According to PET-OMat-S (machine-learned potential), the Si$_3$Ge$_2$Sn(0 1 0) surface in Cm (d$_{slab}$ = 6.0 Å, hydrogen termination) has a surface energy referenced to the bulk and molecular H$_2$ of 0.144 J/m^2.
According to PET-MAD-S 1.6 (machine-learned potential), the SnGe$_2$(0 0 1) surface in I4$_1$/amd (d$_{slab}$ = 13.5 Å, hydrogen termination) has a surface energy referenced to the bulk and molecular H$_2$ of 0.601 J/m^2.
At the GGA-PBEsol level, the ordered Sn$_{0.25}$Ge$_{0.75}$(1 0 0) surface in P2/m (d$_{slab}$ = 20.5 Å, hydrogen termination) (remark: doubtful: a label or description may not fit the structure that was computed) shows a surface energy referenced to the bulk and molecular H$_2$ of 0.293 J/m^2.
At the PET-OMAD-S (machine-learned potential) level, the silicon(1 1 0) surface in P2$_1$/m (d$_{slab}$ = 9.7 Å, hydrogen termination) shows a surface energy referenced to the bulk and molecular H$_2$ of 0.079 J/m^2.
At the GGA-PBEsol level, the Ge$_5$Si(10-10) surface in P-62m (d$_{slab}$ = 11.9 Å, hydrogen termination) shows a surface energy referenced to the bulk and molecular H$_2$ of 0.347 J/m^2.
At the HSE level, the (001) surface of GeSi5 in P2/c (12.3 Å film, hydrogen-capped) (remark: doubtful: the cells may differ in a second way, such as a distortion that only some of them made, so their differences needn't come from the stated change) shows a surface energy referenced to the bulk and molecular H$_2$ of 0.285 J/m^2.
At the LAK level, the (001) surface of GeSi4 in I41/amd (13.7 Å film, hydrogen-capped) (remark: doubtful: it includes the strain energy of another functional's geometry) shows a surface energy referenced to the bulk and molecular H$_2$ of 0.350 J/m^2.
At the SevenNet-0 (machine-learned potential) level, the SnGe$_5$(0 1 0) surface in P2$_1$/m (d$_{slab}$ = 6.2 Å, hydrogen termination) shows a surface energy referenced to the bulk and molecular H$_2$ of 0.094 J/m^2.
According to PET-OMat-S (machine-learned potential), the Sn$_3$GeSi$_2$(0 1 0) surface in Cm (d$_{slab}$ = 6.4 Å, hydrogen termination) has a surface energy referenced to the bulk and molecular H$_2$ of 0.202 J/m^2.
At the r²SCAN level, the ordered Sn$_{0.5}$Ge$_{0.5}$(10-10) surface in P6$_3$mc (d$_{slab}$ = 7.5 Å, hydrogen termination) shows a surface energy referenced to the bulk and molecular H$_2$ of 0.373 J/m^2.
At the PET-OMAD-S (machine-learned potential) level, the (001) surface of GeSi3 in Pmmn (10.9 Å film, hydrogen-capped) (remark: doubtful: the cell's symmetry or starting geometry may have kept it from a lower structure) shows a surface energy referenced to the bulk and molecular H$_2$ of 0.497 J/m^2.
At the DFT-LDA level, the (110) surface of Ge in P42/mnm (9.2 Å film, hydrogen-capped) (remark: doubtful: it includes the strain energy of another functional's geometry) shows a surface energy referenced to the bulk and molecular H$_2$ of 0.182 J/m^2.
At the SevenNet-l3i5 (machine-learned potential) level, the ordered Si$_{0.5}$Sn$_{0.5}$(1 0 0) surface in Pmna (d$_{slab}$ = 6.3 Å, hydrogen termination) shows a surface energy referenced to the bulk and molecular H$_2$ of 0.434 J/m^2.
At the r²SCAN level, the ordered Sn$_{0.2}$Ge$_{0.8}$(1 0 0) surface in I4$_1$/a (d$_{slab}$ = 9.2 Å, hydrogen termination) shows a surface energy referenced to the bulk and molecular H$_2$ of 0.431 J/m^2.
According to PET-MAD-S 1.6 (machine-learned potential), the (010) surface of SnSiGe2 in Pmc21 (14.2 Å film, hydrogen-capped) has a surface energy referenced to the bulk and molecular H$_2$ of 0.469 J/m^2.
At the GGA-PBEsol level, the (100) surface of Ge2Si3 in C2/c (8.7 Å film, hydrogen-capped) shows a surface energy referenced to the bulk and molecular H$_2$ of 0.352 J/m^2.